GeH2(SiH3)-SiH3 + H2O2 reaction in water (Ge–Si bond oxidation, cluster model of SiGe), 1 further explicit water, etchant at 1 mol/L, multistep oxidation by DLPNO-CCSD(T)/CBS//B3LYP-D4 plus ωB97M-V/SMD solvation (remark: this method missed its lab check) -> Gibbs energy of the reactant complex relative to the separated reactants (25 °C) 27.5 kJ/mol, Gibbs energy of the first transition state relative to the separated reactants (Si-O forms, 25 °C) 151.7 kJ/mol, Gibbs energy of the intermediate relative to the separated reactants (with the bond whole, 25 °C) 148.2 kJ/mol, Gibbs energy of the second transition state relative to the separated reactants (Ge-O forms, Ge-Si breaks and O-O breaks, 25 °C) 146.0 kJ/mol, Gibbs energy of the product complex relative to the separated reactants (25 °C) -405.1 kJ/mol
O2 adsorbed on Ir(211) already carrying 9.1 O adatoms per square nanometre, 1.09 nm² cell by rev-vdW-DF2 (remark: this method missed its lab check on clean surfaces; the layer rearranges into a higher form than its reference, and a lower one may exist; the layer has a lower arrangement that the search missed; the search may have missed a lower arrangement of the layer) -> adsorption energy (negative if bound) -1.08 eV
polar Pca2₁ Hf0.5Zr0.5O2 with cation-site Al and anion-site H fractions of 3.12% and 1.56% respectively, stress-free, one quasi-random Zr16Hf15AlO63H cell by PBEsol (remark: not checked against measurements) -> Hill bulk modulus 208 GPa, Hill shear modulus 105 GPa
non-crystalline Al2O3 layer over a non-crystalline InGaZn4O7 underlayer, Al atom (bonded to 5 O at 1.80 to 1.98 Å; 2.0 Å from the defect's centre; at the interface) at an O vacancy (charge +2; 0.1 Å into the amorphous Al2O3 from the interface) in a stack by HSE06 ΔSCF (remark: atoms' shifts narrowly missed their lab check; one small model of the interface; includes a wider rearrangement of the stack; the frozen core made Al's shifts 12% off in test molecules) -> core-level Al 2p binding-energy shift (relative to the mean line inside the amorphous Al2O3 without the defect) 1.06 eV
hydroxylated wurtzite ZnO(0001) surface with 5.6 OH per nm² in bridge sites, surface O atom (bonded to H and Zn, and to Ga of the adsorbate; 0.4 Å above the adsorbate-free surface's top heavy atom) beside the adsorbed product of the step O-H* + O-GaMe2* → (O)2GaMe* + CH4 (earlier: GaMe3 binds at O-H and loses Me as CH4), coverage 0.92 per nm² by r²SCAN ΔSCF on r²SCAN+rVV10 geometries (remark: its lab check passed, but had no case like this; the slab has an unscreened polarization field; the product may have lower forms) -> final-state (screening) part of the O 1s shift (relative to the substrate's own line) 1.05 eV
OH-terminated SiO2(101) (α-cristobalite, single silanols, 4.9 OH nm⁻²), etch step (*O)3Si(CH3) + HCl(g) → (*O)3SiCl + CH4(g) (HCl replacing CH3), 1.63 nm² cell by transition-state theory on HSE06-D3(BJ)//r²SCAN+rVV10 with a ωB97M-V cluster correction (remark: r2SCAN+rVV10 missed its lab check on barriers) -> log10 of the rate constant of crossing the barrier in s⁻¹ (from the adsorbed state, 25 °C) -25.1, log10 of the rate constant of crossing the barrier in s⁻¹ (from the adsorbed state, 250 °C) -9.0, log10 of the rate constant of crossing the barrier in s⁻¹ (from the adsorbed state, 600 °C) -0.4
amorphous indium gallium zinc oxide with an atomic ratio of In:Ga:Zn = 2:1:3, Zn atom (bonded to 4 O; 3.12 Å from the defect) at an O vacancy holding one H (charge -1; as H on metal; the missing O was bonded to 3 In and 1 Zn; nearest metals In at 2.0 Å, In at 2.1 Å, Zn at 2.4 Å, Zn at 3.2 Å and Zn at 3.2 Å) by HSE06 on r²SCAN geometries (remark: such values missed their lab check; a learned potential made the glass; it may ionize in a larger cell; metals trap two of the electrons, and in HSE06 such forms are almost never as stable as charge +1; includes a lasting rearrangement of the glass) -> quadrupole coupling C_Q of ⁶⁷Zn 13.7 MHz
β-Si3N4 (P63/m), Li on Si's site, charge -3 by r²SCAN + T-matrix (remark: not checked against measurements; the defect's scattering is probably a little low; a charged defect's resonance can depend on the cell's size; this method makes the pure crystal's conductivity far too high) -> lowest resonant phonon-scattering frequency (sharp or broad, from the scattering phase shifts) 6.9 THz
Ga(OH)2(H2O)-PH2 + H2O2 reaction in water (Ga–P bond oxidation, cluster model of GaP), 1 further explicit water, etchant at 1 mol/L, multistep oxidation by PBE0-D3(BJ)/SMD//B3LYP-D4 (remark: this method missed its lab check; includes the metal's uptake of water; the metal may hold too few waters) -> Gibbs energy of the reactant complex relative to the separated reactants (25 °C) -4.0 kJ/mol, Gibbs energy of the first transition state relative to the separated reactants (Ga-O forms, 25 °C) 31.8 kJ/mol, Gibbs energy of the first intermediate relative to the separated reactants (with the bond whole and a new group other than water on the metal, 25 °C) 12.6 kJ/mol, Gibbs energy of the second transition state relative to the separated reactants (3 H transfers, 25 °C) 61.0 kJ/mol, Gibbs energy of the second intermediate relative to the separated reactants (with the bond whole and a new group other than water on the metal, 25 °C) 26.0 kJ/mol, Gibbs energy of the third transition state relative to the separated reactants (P-O forms, Ga-P breaks, O-O breaks and H transfer, 25 °C) 82.9 kJ/mol
reaction Rh(CH2CHCH2)(CO)2* → Rh(CH2CCH2)(CO)2* + H* on Si-terminated MnP-type RhSi(011) (axes b < a < c) precovered with 12.6 H per nm², 1.58 nm² cell by rev-vdW-DF2 (remark: the layer rearranges into a higher form than its reference, and a lower one may exist; the barrier may be too low, as DFT didn't follow the whole path) -> C-H distance in the transition state (breaking bond) 1.64 Å, magnitude of the transition state's imaginary frequency (rigid slab) 935 cm-1, net Bader charge on the adsorbate in the transition state -1.03 e, zero-point correction to the forward barrier -0.21 eV
gaseous MnCp(CO)2(NCMe)⁻, doublet, in loosely held pieces, anion of: (acetonitrile)dicarbonyl(cyclopentadienyl)manganese by ωB97X-D3(BJ) -> shortest Mn-C distance 1.756 Å, Mn-N distance 6.294 Å
bixbyite In2O3 (Ia-3), Ti–O defect pair (Ti_{In}–O_{i}), charge +2, C1 symmetry by PBEsol at r²SCAN's lattice (remark: further local modes may be missing) -> bond length O-O (at the defect) 1.359 Å
amorphous indium gallium zinc oxide with an atomic ratio of In:Ga:Zn = 3:2:1, Zn atom (bonded to 5 O; 3.92 Å from the defect) at an O vacancy (charge 0; the missing O was bonded to 1 In, 2 Ga and 1 Zn; nearest metals Ga at 1.8 Å, In at 1.8 Å, Zn at 2.5 Å, Ga at 2.5 Å and Ga at 3.5 Å) by LAK on r²SCAN geometries (remark: such values missed their lab check; a learned potential made the glass) -> quadrupole coupling C_Q of ⁶⁷Zn 11.2 MHz
perovskite BaTiO3 with 2 Ba replaced by Pb in a supercell of 8 formula units, one quasi-random cell, stress-free, space group Cm, pseudocubic axes a ≤ b ≤ c by LDA (remark: not checked against measurements) -> lattice constant a 3.921 Å, lattice constant b 3.921 Å, lattice constant c 3.971 Å, volume per formula unit 61.05 Å³, mean bond angle at the anions that join octahedra 173.4 degrees, largest deviation of a cell angle from 90° 0.1 degrees
defect complex of an oxygen vacancy and an added nitrogen atom near the a-La2O3/a-SiO2 heterointerface, 1.8 Å into the amorphous La2O3 from interface 1 by TASK (remark: one site in one model; a metastable level in HSE06; the passivant doesn't stay bonded at the defect; includes a wider rearrangement of the stack; an unsure charge correction; the same calculation in HSE06 missed its lab check) -> transition level above valence band of amorphous La2O3 (+3/+2) 1.64 eV
a bilayer of HfSSe (S-Hf-Se from the bottom) on SnS2 in AbC CaB stacking, sites lettered from the bottom, anions in capitals, strained to a common lattice by rev-vdW-DF2 (remark: not checked against measurements) -> electrostatic potential step (vacuum above minus below) -97.3 mV
Ti3SiC2 (P63/mmc), K on Ti's site, the lowest of the inequivalent sites by optB86b-vdW on r²SCAN geometries (remark: not checked against measurements) -> solution energy (against bulk K and bulk Ti) 6.13 eV
CF on a distorted clean cubic TaN(100) surface, coverage 0.65 per nm², reacted: split into C (on N and Ta) and F (on Ta), 1 C-F bond opened by r²SCAN+rVV10 (remark: this method missed its lab check; the thin slab distorts; the surface is metastable, as it has a lower form; other products may be lower) -> reactive adsorption energy from the gas (negative if exothermic) -7.44 eV
bare Si(001) slab with the (2×1) reconstruction, band of the bend of SiH bonded to C and two Si (mixed with the C-Si stretch of SiH2 bonded to C and Si; skeletal bend at C bonded to four Si; the highest in wavenumber of 3 such; one mode per cell) at the reacting site after the step Si2H6(g) → Si2H5* + H* (at the two atoms of one dimer (bare Si and bare C)), 2.4 nm² cell by r²SCAN+rVV10 (remark: the product may have lower forms) -> share of the named motion in the band 31 %
ferroelectric Pca2_1 ZrO2(001) film sandwiched between Re(0001) electrodes under short-circuit conditions, 8 cation planes thick, hcp Re strained to fit the film, abrupt single-domain model, polarization counted from cubic fluorite by HSE06 band edges on the r²SCAN+rVV10 line-up (remark: this method missed its lab check; the electrode is strained by up to 6.0%) -> electron barrier (interface that the polarization points away from) 1.81 eV, electron barrier (interface that the polarization points toward) 2.71 eV, hole barrier (interface that the polarization points away from) 3.76 eV, hole barrier (interface that the polarization points toward) 2.87 eV
(100)-oriented orthorhombic Hf0.5Zr0.5O2 on amorphous Al2O3, O vacancy (charge 0; at the interface; nearest its centre are Hf at 2.1 Å, Al at 2.2 Å and Zr at 2.2 Å) in a stack by PBEsol on HSE06 geometries (remark: atoms' shifts narrowly missed their lab check; one small model of the interface; the alloy is an ordered stand-in) -> initial-state O 1s binding-energy shift caused by the defect (one atom 3.2 Å from the defect's centre) 0.02 eV, initial-state O 1s binding-energy shift caused by the defect (mean over 2 atoms 3.4 Å from the defect's centre) -0.05 eV, initial-state O 1s binding-energy shift caused by the defect (one atom 3.5 Å from the defect's centre) 0.00 eV
Ti2AlN (P63/mmc), C migration by the interstitial mechanism, at rest C takes a site of N and pushes that atom out by PBEsol on rescaled r²SCAN geometries (remark: not checked against measurements; the lowest interstitial has a host atom off its site, which may take a high barrier to reach; in the undisturbed crystal it would dissolve less, bind to vacancies more strongly and perhaps move faster; reaching this path from the most stable site may cost more) -> migration barrier for diffusion in three dimensions (without zero-point energy) 4.42 eV, migration barrier for diffusion in three dimensions (with zero-point energy from r2SCAN) 4.39 eV
monoclinic HfO2, Sn–Sn defect pair (SnHf–SnHf), charge +1, spin 1/2, about C1 symmetry, nucleus: O with 3 Hf at 2.03 to 2.16 Å, 2.83 Å from the atom with the most spin by HSE06 -> net p spin on the atom (in its PAW sphere) 0.039 electrons
a-Nb2O5, reaction Nb-O + CH3OH → Nb-OCH3 + H-O of one molecule with one Nb-O bond, at one 1.83 Å bond picked as typical, with the attacked Nb bonded to 5 O, and the leaving O to 2 Nb at an angle of 136° to the bond, at the transition state by r²SCAN+rVV10 (remark: a learned potential made the glass; other bonds change too; the attacked bond doesn't fully break; the search may have missed a lower form) -> imaginary wavenumber with the rest of the glass held still 1004 cm-1, distance from the attacked Nb to the leaving O 1.93 Å, distance from the attacked Nb to the molecule's O 2.67 Å, distance from the molecule's O to the transferred H 1.22 Å, distance from the leaving O to the transferred H 1.24 Å